Relaxed structures from a DFT study of MoOCl4 adsorbed on Si-terminated tetragonal MoSi2(112) precovered with 5.6 I per nm²

They can include metastable forms and reference structures, such as a clean host or a free molecule. Learned potentials proposed many of the starting structures, and made any amorphous part.

A slab (Cl4I7Mo25OSi60, net moment 1.5 μB), relaxed in rev-vdW-DF2 with the first 48 atoms held:
97
Lattice="12.8556 0 0 -3.222 9.6417 0 0 0 30" pbc="T T F"
Si 3.178 3.18 6
Si 9.606 3.18 6
Si -0.039 6.394 6
Si 6.389 6.394 6
Si 3.172 9.608 6
Si 9.6 9.608 6
Si 5.609 2.397 6.673
Si 12.036 2.397 6.673
Si 2.392 5.611 6.673
Si 8.82 5.611 6.673
Si -0.825 8.825 6.673
Si 5.603 8.825 6.673
Mo 1.581 1.583 7.321
Mo 8.009 1.583 7.321
Mo 4.793 4.797 7.321
Mo 11.22 4.797 7.321
Mo 1.576 8.011 7.321
Mo 8.004 8.011 7.321
Si 3.982 0.769 7.968
Si 10.41 0.769 7.968
Si 0.765 3.983 7.968
Si 7.193 3.983 7.968
Si 3.977 7.197 7.968
Si 10.404 7.197 7.968
Si 3.196 3.199 8.641
Si 9.624 3.199 8.641
Si -0.02 6.413 8.641
Si 6.407 6.413 8.641
Si 3.191 9.627 8.641
Si 9.619 9.627 8.641
Mo 5.597 2.385 9.289
Mo 12.024 2.385 9.289
Mo 2.38 5.599 9.289
Mo 8.808 5.599 9.289
Mo -0.836 8.813 9.289
Mo 5.591 8.813 9.289
Si 1.57 1.571 9.937
Si 7.997 1.571 9.937
Si 4.781 4.785 9.937
Si 11.209 4.785 9.937
Si 1.564 7.999 9.937
Si 7.992 7.999 9.937
Si 4 0.787 10.609
Si 10.428 0.787 10.609
Si 0.784 4.001 10.609
Si 7.212 4.001 10.609
Si 3.995 7.215 10.609
Si 10.423 7.215 10.609
Mo 3.167 3.204 11.258
Mo 9.634 3.195 11.26
Mo -0.01 6.396 11.278
Mo 6.392 6.411 11.269
Mo 3.191 9.599 11.282
Mo 9.633 9.629 11.264
Si 5.577 2.408 11.893
Si 12.039 2.414 11.858
Si 2.338 5.634 11.877
Si 8.841 5.607 11.86
Si 5.587 8.816 11.869
Si -0.823 8.81 11.992
Si 1.621 1.606 12.614
Si 4.932 4.742 12.589
Si 1.668 8.002 12.607
Si 8.014 1.575 12.713
Si 11.197 4.776 12.721
Si 7.98 7.986 12.726
Mo 10.417 0.784 13.092
Mo 7.257 3.996 13.121
Mo 4.055 0.801 13.154
Mo 10.381 7.168 13.151
Mo 0.754 3.997 13.308
Mo 4.052 7.239 13.258
Si 12.702 0.054 13.739
Si -0.138 6.521 13.812
Si 9.609 3.121 13.859
Si 6.466 6.33 13.863
Si 3.226 9.575 13.868
Si 3.093 4.836 14.019
Si 5.988 2.242 14.477
Si 11.966 2.367 14.453
Si 2.83 2.547 14.469
Si 8.936 5.486 14.473
Si 5.947 8.725 14.454
Si 0.428 8.688 14.799
I -2.411 8.479 15.745
I 0.201 4.994 16.03
I 3.849 6.25 16.039
O 12.144 2.034 16.082
Cl 2.371 2.187 16.596
I 6.135 9.015 16.933
I 6.109 2.45 16.954
I 8.835 5.419 16.981
I 1.112 8.572 17.205
Mo -0.05 2.491 17.769
Cl 0.379 0.517 18.824
Cl 10.797 2.812 18.773
Cl 1.117 3.959 19.096

A slab (Cl4I7Mo25OSi60), relaxed in rev-vdW-DF2 with the first 48 atoms held:
97
Lattice="12.8556 0 0 -3.222 9.6417 0 0 0 30" pbc="T T F"
Si 3.178 3.18 6
Si 9.606 3.18 6
Si -0.039 6.394 6
Si 6.389 6.394 6
Si 3.172 9.608 6
Si 9.6 9.608 6
Si 5.609 2.397 6.673
Si 12.036 2.397 6.673
Si 2.392 5.611 6.673
Si 8.82 5.611 6.673
Si -0.825 8.825 6.673
Si 5.603 8.825 6.673
Mo 1.581 1.583 7.321
Mo 8.009 1.583 7.321
Mo 4.793 4.797 7.321
Mo 11.22 4.797 7.321
Mo 1.576 8.011 7.321
Mo 8.004 8.011 7.321
Si 3.982 0.769 7.968
Si 10.41 0.769 7.968
Si 0.765 3.983 7.968
Si 7.193 3.983 7.968
Si 3.977 7.197 7.968
Si 10.404 7.197 7.968
Si 3.196 3.199 8.641
Si 9.624 3.199 8.641
Si -0.02 6.413 8.641
Si 6.407 6.413 8.641
Si 3.191 9.627 8.641
Si 9.619 9.627 8.641
Mo 5.597 2.385 9.289
Mo 12.024 2.385 9.289
Mo 2.38 5.599 9.289
Mo 8.808 5.599 9.289
Mo -0.836 8.813 9.289
Mo 5.591 8.813 9.289
Si 1.57 1.571 9.937
Si 7.997 1.571 9.937
Si 4.781 4.785 9.937
Si 11.209 4.785 9.937
Si 1.564 7.999 9.937
Si 7.992 7.999 9.937
Si 4 0.787 10.609
Si 10.428 0.787 10.609
Si 0.784 4.001 10.609
Si 7.212 4.001 10.609
Si 3.995 7.215 10.609
Si 10.423 7.215 10.609
Mo 3.177 3.197 11.236
Mo 9.611 9.624 11.236
Mo 9.613 3.185 11.264
Mo -0.01 6.386 11.282
Mo 6.393 6.398 11.261
Mo 3.183 9.605 11.253
Si 5.527 2.406 11.863
Si 12.041 2.378 11.852
Si 8.838 5.604 11.87
Si 2.336 5.661 11.881
Si -0.834 8.829 11.884
Si 5.559 8.83 11.929
Si 1.617 1.602 12.549
Si 4.971 4.752 12.554
Si 8.044 8.033 12.641
Si 8.101 1.538 12.659
Si 11.245 4.767 12.719
Si 1.638 8.046 12.715
Mo 10.426 7.218 13.086
Mo 3.975 0.776 13.17
Mo 10.476 0.806 13.165
Mo 7.29 4.049 13.23
Mo 0.809 3.912 13.252
Mo 4.06 7.249 13.284
Si 9.683 3.118 13.848
Si 6.546 6.383 13.81
Si -0.121 6.674 13.814
Si 3.132 4.763 13.937
Si 6.131 1.854 14.086
Si 9.508 9.366 14.166
Si -0.588 2.145 14.374
Si 9.277 5.447 14.493
Si 6.026 8.639 14.459
Si -0.913 8.952 14.532
Si 2.928 9.233 14.476
Si 2.84 2.519 14.564
O 8.851 8.913 15.713
I 0.266 5.16 15.787
I 6.32 3.579 15.922
I 3.688 6.223 15.938
Cl 11.976 2.114 16.52
Mo 7.326 9.539 16.494
Cl 8.839 1.422 16.732
I 9.343 5.367 16.994
I -1.115 8.507 17.003
I 2.56 9.388 16.991
I 2.701 2.624 17.092
Cl 6.381 7.508 17.235
Cl 11.196 0.005 18.725

A slab (Cl4I7Mo25OSi60, net moment 1.6 μB), relaxed in rev-vdW-DF2 with the first 48 atoms held:
97
Lattice="12.8556 0 0 -3.222 9.6417 0 0 0 30" pbc="T T F"
Si 3.178 3.18 6
Si 9.606 3.18 6
Si -0.039 6.394 6
Si 6.389 6.394 6
Si 3.172 9.608 6
Si 9.6 9.608 6
Si 5.609 2.397 6.673
Si 12.036 2.397 6.673
Si 2.392 5.611 6.673
Si 8.82 5.611 6.673
Si -0.825 8.825 6.673
Si 5.603 8.825 6.673
Mo 1.581 1.583 7.321
Mo 8.009 1.583 7.321
Mo 4.793 4.797 7.321
Mo 11.22 4.797 7.321
Mo 1.576 8.011 7.321
Mo 8.004 8.011 7.321
Si 3.982 0.769 7.968
Si 10.41 0.769 7.968
Si 0.765 3.983 7.968
Si 7.193 3.983 7.968
Si 3.977 7.197 7.968
Si 10.404 7.197 7.968
Si 3.196 3.199 8.641
Si 9.624 3.199 8.641
Si -0.02 6.413 8.641
Si 6.407 6.413 8.641
Si 3.191 9.627 8.641
Si 9.619 9.627 8.641
Mo 5.597 2.385 9.289
Mo 12.024 2.385 9.289
Mo 2.38 5.599 9.289
Mo 8.808 5.599 9.289
Mo -0.836 8.813 9.289
Mo 5.591 8.813 9.289
Si 1.57 1.571 9.937
Si 7.997 1.571 9.937
Si 4.781 4.785 9.937
Si 11.209 4.785 9.937
Si 1.564 7.999 9.937
Si 7.992 7.999 9.937
Si 4 0.787 10.609
Si 10.428 0.787 10.609
Si 0.784 4.001 10.609
Si 7.212 4.001 10.609
Si 3.995 7.215 10.609
Si 10.423 7.215 10.609
Mo 3.163 9.635 11.247
Mo 3.204 3.182 11.299
Mo 9.614 3.195 11.268
Mo -0.005 6.409 11.275
Mo 6.407 6.39 11.279
Mo 9.628 9.623 11.258
Si -0.797 2.397 11.861
Si 5.547 2.418 11.89
Si 8.806 5.595 11.867
Si -0.821 8.831 11.876
Si 5.578 8.848 11.857
Si 2.382 5.603 11.976
Si 8.152 1.538 12.578
Si 4.888 4.794 12.624
Si 1.625 8.051 12.627
Si 1.572 1.565 12.708
Si 11.204 4.784 12.743
Si 8.002 8.004 12.699
Mo 10.47 0.78 13.125
Mo 4.052 7.249 13.12
Mo 10.393 7.207 13.093
Mo 0.747 3.953 13.166
Mo 7.266 4.025 13.24
Mo 3.984 0.738 13.316
Si -0.164 6.548 13.762
Si 9.594 9.548 13.841
Si 9.682 3.139 13.86
Si 3.068 3.328 13.855
Si 6.44 6.385 13.87
Si 6.321 1.541 13.993
Si 5.844 8.736 14.405
Si -0.719 2.271 14.476
Si 9.066 5.567 14.459
Si -0.966 8.824 14.519
Si 2.866 8.888 14.575
Si 3.489 5.519 14.689
I 0.761 5.267 15.793
I 3.455 1.901 15.955
I 6.997 3.041 15.969
O 2.743 8.569 16.201
Cl 5.726 9.064 16.572
I 11.991 2.082 16.986
I 8.997 5.777 16.966
I -1.087 8.464 17.006
I 4.379 5.583 17.121
Mo 3.502 8.319 17.927
Cl 6.29 0.815 18.656
Cl 1.751 7.391 19.032
Cl 5.148 7.916 19.493

A slab (Cl4I7Mo25OSi60), relaxed in rev-vdW-DF2 with the first 48 atoms held:
97
Lattice="12.8556 0 0 -3.222 9.6417 0 0 0 30" pbc="T T F"
Si 3.178 3.18 6
Si 9.606 3.18 6
Si -0.039 6.394 6
Si 6.389 6.394 6
Si 3.172 9.608 6
Si 9.6 9.608 6
Si 5.609 2.397 6.673
Si 12.036 2.397 6.673
Si 2.392 5.611 6.673
Si 8.82 5.611 6.673
Si -0.825 8.825 6.673
Si 5.603 8.825 6.673
Mo 1.581 1.583 7.321
Mo 8.009 1.583 7.321
Mo 4.793 4.797 7.321
Mo 11.22 4.797 7.321
Mo 1.576 8.011 7.321
Mo 8.004 8.011 7.321
Si 3.982 0.769 7.968
Si 10.41 0.769 7.968
Si 0.765 3.983 7.968
Si 7.193 3.983 7.968
Si 3.977 7.197 7.968
Si 10.404 7.197 7.968
Si 3.196 3.199 8.641
Si 9.624 3.199 8.641
Si -0.02 6.413 8.641
Si 6.407 6.413 8.641
Si 3.191 9.627 8.641
Si 9.619 9.627 8.641
Mo 5.597 2.385 9.289
Mo 12.024 2.385 9.289
Mo 2.38 5.599 9.289
Mo 8.808 5.599 9.289
Mo -0.836 8.813 9.289
Mo 5.591 8.813 9.289
Si 1.57 1.571 9.937
Si 7.997 1.571 9.937
Si 4.781 4.785 9.937
Si 11.209 4.785 9.937
Si 1.564 7.999 9.937
Si 7.992 7.999 9.937
Si 4 0.787 10.609
Si 10.428 0.787 10.609
Si 0.784 4.001 10.609
Si 7.212 4.001 10.609
Si 3.995 7.215 10.609
Si 10.423 7.215 10.609
Mo 3.169 3.18 11.242
Mo 9.621 3.201 11.298
Mo -0.023 6.39 11.255
Mo 6.414 6.381 11.293
Mo 3.197 9.614 11.252
Mo 9.601 9.628 11.259
Si 2.393 5.588 11.837
Si 5.614 2.365 11.939
Si 11.979 2.422 11.868
Si -0.845 8.829 11.893
Si 5.604 8.867 11.858
Si 8.8 5.598 12.017
Si 1.729 1.522 12.605
Si -1.557 4.803 12.562
Si 4.766 4.786 12.574
Si 7.994 1.6 12.652
Si 1.607 8.001 12.702
Si 8.111 8.101 12.669
Mo 3.984 7.167 13.096
Mo 4.062 0.756 13.16
Mo 7.107 3.966 13.242
Mo 0.852 4.06 13.213
Mo -2.361 7.235 13.191
Mo 10.409 0.793 13.275
Si 6.312 6.846 13.714
Si 0.02 6.395 13.787
Si 3.273 9.536 13.811
Si 3.237 3.116 13.892
Si 9.473 3.36 13.866
Si -0.153 1.727 14.026
Si 2.561 5.615 14.401
Si -0.392 8.652 14.52
Si 5.501 8.909 14.577
Si 9.402 9.097 14.57
Si 10.12 5.487 14.817
O 6.141 3.089 14.976
Si 5.294 1.645 15.093
Mo 4.795 4.681 15.296
Cl 7.139 5.592 15.258
I 9.62 1.85 15.913
I 0.013 3.552 15.919
Cl 3.276 2.951 16.306
Cl 2.769 6.083 16.49
I -0.15 8.072 16.948
I 5.572 8.192 16.983
I 9.186 9.243 17.075
I 5.944 0.877 17.347
I 9.818 5.326 17.32
Cl 5.503 4.59 17.588

A slab (Cl4I7Mo25OSi60, net moment 0.4 μB), relaxed in rev-vdW-DF2 with the first 48 atoms held:
97
Lattice="12.8556 0 0 -3.222 9.6417 0 0 0 30" pbc="T T F"
Si 3.178 3.18 6
Si 9.606 3.18 6
Si -0.039 6.394 6
Si 6.389 6.394 6
Si 3.172 9.608 6
Si 9.6 9.608 6
Si 5.609 2.397 6.673
Si 12.036 2.397 6.673
Si 2.392 5.611 6.673
Si 8.82 5.611 6.673
Si -0.825 8.825 6.673
Si 5.603 8.825 6.673
Mo 1.581 1.583 7.321
Mo 8.009 1.583 7.321
Mo 4.793 4.797 7.321
Mo 11.22 4.797 7.321
Mo 1.576 8.011 7.321
Mo 8.004 8.011 7.321
Si 3.982 0.769 7.968
Si 10.41 0.769 7.968
Si 0.765 3.983 7.968
Si 7.193 3.983 7.968
Si 3.977 7.197 7.968
Si 10.404 7.197 7.968
Si 3.196 3.199 8.641
Si 9.624 3.199 8.641
Si -0.02 6.413 8.641
Si 6.407 6.413 8.641
Si 3.191 9.627 8.641
Si 9.619 9.627 8.641
Mo 5.597 2.385 9.289
Mo 12.024 2.385 9.289
Mo 2.38 5.599 9.289
Mo 8.808 5.599 9.289
Mo -0.836 8.813 9.289
Mo 5.591 8.813 9.289
Si 1.57 1.571 9.937
Si 7.997 1.571 9.937
Si 4.781 4.785 9.937
Si 11.209 4.785 9.937
Si 1.564 7.999 9.937
Si 7.992 7.999 9.937
Si 4 0.787 10.609
Si 10.428 0.787 10.609
Si 0.784 4.001 10.609
Si 7.212 4.001 10.609
Si 3.995 7.215 10.609
Si 10.423 7.215 10.609
Mo 3.196 3.186 11.237
Mo 3.184 9.617 11.224
Mo 9.617 3.179 11.281
Mo -0.014 6.411 11.26
Mo 6.41 6.402 11.263
Mo 9.596 9.636 11.261
Si 5.557 2.436 11.857
Si 12.05 2.403 11.86
Si 2.405 5.606 11.867
Si 8.819 5.616 11.873
Si -0.81 8.819 11.866
Si 5.556 8.849 11.851
Si 1.603 8.024 12.641
Si 8.115 1.538 12.651
Si 1.597 1.575 12.732
Si 8.031 8 12.734
Si -1.589 4.804 12.777
Si 4.766 4.759 12.771
Mo 3.998 0.766 13.15
Mo 0.82 4.008 13.109
Mo -2.413 7.232 13.114
Mo 4.004 7.208 13.142
Mo 7.255 4.028 13.232
Mo 10.476 0.815 13.275
Si 9.683 3.188 13.845
Si 6.447 6.293 13.821
Si -3.197 9.579 13.843
Si 3.194 3.081 13.88
Si 0.009 6.391 13.862
Si 6.176 1.734 14.058
Si 5.839 8.507 14.261
Si -0.513 2.37 14.46
Si 2.629 5.433 14.475
Si 9.164 5.533 14.467
Si -0.8 8.857 14.492
Si 2.884 9.069 14.475
I 6.56 3.318 15.998
I 9.844 0.225 16.175
I -0.526 2.717 16.929
I 2.888 5.101 16.947
I 9.081 5.837 16.936
I -1.155 9.03 16.956
I 2.696 8.995 16.957
Cl 8.937 2.489 18.872
Cl 5.821 2.551 19.484
Cl 5.739 9.04 19.593
Mo 7.54 1.147 20.182
Cl 2.691 9.175 20.526
O 7.947 1.606 21.727

A slab (Cl4I7Mo25OSi60, net moment 0.3 μB), relaxed in rev-vdW-DF2 with the first 48 atoms held:
97
Lattice="12.8556 0 0 -3.222 9.6417 0 0 0 30" pbc="T T F"
Si 3.178 3.18 6
Si 9.606 3.18 6
Si -0.039 6.394 6
Si 6.389 6.394 6
Si 3.172 9.608 6
Si 9.6 9.608 6
Si 5.609 2.397 6.672
Si 12.036 2.397 6.672
Si 2.392 5.611 6.672
Si 8.82 5.611 6.672
Si -0.825 8.824 6.672
Si 5.603 8.824 6.672
Mo 1.581 1.583 7.32
Mo 8.009 1.583 7.32
Mo 4.793 4.797 7.32
Mo 11.22 4.797 7.32
Mo 1.576 8.01 7.32
Mo 8.004 8.01 7.32
Si 3.982 0.769 7.968
Si 10.41 0.769 7.968
Si 0.765 3.983 7.968
Si 7.193 3.983 7.968
Si 3.977 7.197 7.968
Si 10.404 7.197 7.968
Si 3.196 3.199 8.641
Si 9.624 3.199 8.641
Si -0.02 6.413 8.641
Si 6.407 6.413 8.641
Si 3.191 9.627 8.641
Si 9.619 9.627 8.641
Mo 5.597 2.385 9.289
Mo 12.024 2.385 9.289
Mo 2.38 5.599 9.289
Mo 8.808 5.599 9.289
Mo -0.836 8.813 9.289
Mo 5.591 8.813 9.289
Si 1.57 1.571 9.937
Si 7.997 1.571 9.937
Si 4.781 4.785 9.937
Si 11.209 4.785 9.937
Si 1.564 7.999 9.937
Si 7.992 7.999 9.937
Si 4 0.787 10.609
Si 10.428 0.787 10.609
Si 0.784 4.001 10.609
Si 7.212 4.001 10.609
Si 3.995 7.215 10.609
Si 10.423 7.215 10.609
Mo 3.186 9.62 11.24
Mo 9.617 9.631 11.249
Mo 3.198 3.2 11.264
Mo 9.628 3.204 11.252
Mo -0.015 6.403 11.293
Mo 6.401 6.404 11.255
Si 5.616 2.394 11.873
Si 12.04 2.413 11.871
Si 8.827 5.609 11.866
Si -0.818 8.845 11.867
Si 5.602 8.838 11.86
Si 2.383 5.602 11.986
Si 4.856 4.772 12.59
Si 1.569 1.592 12.706
Si 1.625 8.042 12.723
Si 7.977 8.005 12.736
Si 8.005 1.56 12.755
Si 11.207 4.799 12.77
Mo 4.015 0.823 13.135
Mo 10.433 0.792 13.118
Mo 7.239 3.999 13.135
Mo 4.059 7.228 13.143
Mo 10.384 7.243 13.111
Mo 0.77 3.942 13.178
Si 9.607 3.148 13.84
Si -0.185 6.714 13.806
Si 3.212 9.533 13.85
Si 9.564 9.587 13.829
Si 3.177 3.152 13.864
Si 6.42 6.343 13.852
Si 5.901 2.22 14.484
Si -0.763 2.322 14.486
Si 8.91 5.631 14.479
Si 5.832 8.748 14.471
Si -0.951 9.103 14.5
Si 3.578 5.396 14.736
I 0.685 5.346 15.74
I 6.198 1.784 16.921
I 6.048 8.755 16.934
I 12.014 2.18 16.974
I 9.02 5.532 16.953
I -0.858 9.013 16.986
I 4.317 5.146 17.097
Cl 7.316 3.869 20.003
Cl 10.491 3.958 20.041
Cl 7.404 0.695 20.14
Cl 10.569 0.789 20.159
Mo 8.937 2.356 20.679
O 8.92 2.422 22.34

A slab (I7Mo24Si60), relaxed in rev-vdW-DF2 with the first 48 atoms held:
91
Lattice="12.8556 0 0 -3.222 9.6417 0 0 0 30" pbc="T T F"
Si 3.178 3.18 6
Si 9.606 3.18 6
Si -0.039 6.394 6
Si 6.389 6.394 6
Si 3.172 9.608 6
Si 9.6 9.608 6
Si 5.609 2.397 6.673
Si 12.036 2.397 6.673
Si 2.392 5.611 6.673
Si 8.82 5.611 6.673
Si -0.825 8.825 6.673
Si 5.603 8.825 6.673
Mo 1.581 1.583 7.321
Mo 8.009 1.583 7.321
Mo 4.793 4.797 7.321
Mo 11.22 4.797 7.321
Mo 1.576 8.011 7.321
Mo 8.004 8.011 7.321
Si 3.982 0.769 7.968
Si 10.41 0.769 7.968
Si 0.765 3.983 7.968
Si 7.193 3.983 7.968
Si 3.977 7.197 7.968
Si 10.404 7.197 7.968
Si 3.196 3.199 8.641
Si 9.624 3.199 8.641
Si -0.02 6.413 8.641
Si 6.407 6.413 8.641
Si 3.191 9.627 8.641
Si 9.619 9.627 8.641
Mo 5.597 2.385 9.289
Mo 12.024 2.385 9.289
Mo 2.38 5.599 9.289
Mo 8.808 5.599 9.289
Mo -0.836 8.813 9.289
Mo 5.591 8.813 9.289
Si 1.57 1.571 9.937
Si 7.997 1.571 9.937
Si 4.781 4.785 9.937
Si 11.209 4.785 9.937
Si 1.564 7.999 9.937
Si 7.992 7.999 9.937
Si 4 0.787 10.609
Si 10.428 0.787 10.609
Si 0.784 4.001 10.609
Si 7.212 4.001 10.609
Si 3.995 7.215 10.609
Si 10.423 7.215 10.609
Mo 3.178 3.208 11.276
Mo 9.626 3.197 11.258
Mo -0.011 6.397 11.284
Mo 6.389 6.42 11.282
Mo 3.196 9.589 11.287
Mo 9.614 9.612 11.253
Si -0.787 2.391 11.805
Si 2.368 5.631 11.821
Si 5.608 2.401 11.872
Si 8.831 5.622 11.863
Si 5.601 8.829 11.854
Si -0.84 8.822 11.973
Si 1.655 7.975 12.637
Si 8.004 1.565 12.692
Si 4.848 4.784 12.672
Si 11.192 4.796 12.717
Si 8.023 8.018 12.711
Si 1.6 1.578 12.76
Mo 4.059 0.777 13.141
Mo 10.422 0.811 13.095
Mo 7.224 4.007 13.128
Mo 0.777 4.047 13.23
Mo 10.403 7.166 13.186
Mo 4.057 7.238 13.281
Si 12.742 0.228 13.796
Si 9.515 3.144 13.845
Si 3.289 3.002 13.861
Si -0.07 6.393 13.854
Si 6.485 6.351 13.864
Si 3.224 9.593 13.874
Si 2.802 5.241 14.208
Si 11.806 2.6 14.253
Si 5.993 8.718 14.438
Si 5.959 2.254 14.493
Si 8.941 5.502 14.48
Si 0.325 8.607 14.733
I -2.66 8.511 15.809
I 3.846 6.362 16.199
I 0.314 3.366 16.277
I 6.113 9.13 16.929
I 5.782 2.371 16.988
I 8.969 5.187 16.992
I 0.795 8.318 17.2
